Simulation summary

Q: What does harmonic transition-state theory on rev-vdW-DF2 give for the Mo(CH₂CHCH₂)(CO)* fragmentation step giving Mo(CH₂CHCH₂)* + CO* on an Mo(110) slab (remark: this method missed its lab check on barriers)?
A: The log10 of the forward rate constant in s⁻¹ (200 °C) is 2.9, the log10 of the forward rate constant in s⁻¹ (300 °C) is 4.8, the log10 of the forward rate constant in s⁻¹ (400 °C) is 6.1 and the log10 of the backward rate constant in s⁻¹ (300 °C, per site at unit coverages) is 8.9.

Task: estimate the r2SCAN-D4/SMD//B3LYP-D4 result for the breaking of the Si-N bond of the SiN_x model cluster Si(OH)₂F-NHSiH₃ by the HF/H₃O⁺ pair in water (3 further explicit waters, etchant at 1 mol/L, its parts already together, associative path) (remark: this method missed its lab check).
Answer: Gibbs energy of the reactant complex relative to the separated reactants (25 °C) 25.9 kJ/mol, Gibbs energy of the first transition state relative to the separated reactants (Si-F forms and H transfer, 25 °C) 36.9 kJ/mol, Gibbs energy of the intermediate relative to the separated reactants (adduct, 25 °C) -25.4 kJ/mol, Gibbs energy of the second transition state relative to the separated reactants (Si-N breaks, 25 °C) -6.7 kJ/mol and Gibbs energy of the product complex relative to the separated reactants (25 °C) -62.8 kJ/mol

Task: estimate the HSE06 on r2SCAN geometries result for an O atom (bonded to 1 In, 1 Ga and 2 Zn at 1.97 to 2.17 Å) in amorphous In-Ga-Zn oxide (In:Ga:Zn = 2:1:3) (defect-free, quenched sample 1) (remark: such values missed their lab check; a learned potential made the glass).
Answer: quadrupole coupling C_Q of ¹⁷O -3.30 MHz

Task: estimate the r2SCAN result for interstitial oxygen in amorphous indium gallium zinc oxide (In:Ga:Zn = 2:1:1) (at a site where it rests at charge 0 as a peroxide ion, with O bonded to In at 2.25 Å, In at 2.27 Å, In at 2.28 Å, and O bonded to In at 2.15 Å, In at 2.59 Å, Fermi level at the conduction band minimum, against ½O2) (remark: a learned potential made the glass; not checked against measurements, and a related check on crystals missed; a single hole may be bound too weakly; one site in one model; a lower form of another sort isn't counted).
Answer: formation energy (charge -1) -0.11 eV